Computed values

Calculations on SrCuO6I in P312 with DFT-HSE06 (remark: without LO-TO splitting) yield a highest zone-center phonon frequency of 735 cm-1.
With PET-OMAD-S (machine-learned potential), we obtain for Ti3Zn in Pm-3n (remark: without LO-TO splitting) a highest zone-center phonon frequency of 273 cm-1.
Calculations on rhombohedral Ti₃Mg₂ in R-3m (-1.6% biaxial strain in the (0001) plane) with DFT-r2SCAN (remark: without LO-TO splitting) yield a highest zone-center phonon frequency of 313 cm-1.
With DFT-PBEsol, we obtain for monoclinic Sr₂SnSiGe in Pm (remark: without LO-TO splitting) a highest zone-center phonon frequency of 339 cm-1.
Calculations on CGe2Si5 in I-42m (+1.5% shear strain between [110] and [001]) with DFT-r2SCAN (remark: without LO-TO splitting) yield a highest zone-center phonon frequency of 671 cm-1.
With DFT-PBEsol, we obtain for tetragonal BaRh₂GaAs in I4mm (+0.5% biaxial strain in the (100) plane) (remark: without LO-TO splitting) a highest zone-center phonon frequency of 265 cm-1.
With DFT-PBEsol, we obtain for hexagonal TaZn₅ in P-62m (remark: without LO-TO splitting) a highest zone-center phonon frequency of 266 cm-1.
With PET-OMAD-S (machine-learned potential), we obtain for In4AlP4As in I-4m2 (remark: without LO-TO splitting) a highest zone-center phonon frequency of 401 cm-1.
Calculations on Heusler TiFe₂Sn (+1.8% shear strain between [001] and [110]) with DFT-r2SCAN (remark: without LO-TO splitting) yield a highest zone-center phonon frequency of 282 cm-1.
With PET-MAD-S 1.6 (machine-learned potential), we obtain for trigonal Ga₃Al₃P₂Sb₄ in P3m1 (remark: without LO-TO splitting) a highest zone-center phonon frequency of 415 cm-1.
With DFT-PBEsol, we obtain for trigonal CaZn₂Se₃ in P3m1 (remark: without LO-TO splitting) a highest zone-center phonon frequency of 265 cm-1.
Calculations on orthorhombic Y₄Se₃SCl₄ in Fmm2 (+1.5% shear strain between [100] and [001]) with r²SCAN+D3(BJ) (remark: without LO-TO splitting) yield a highest zone-center phonon frequency of 281 cm-1.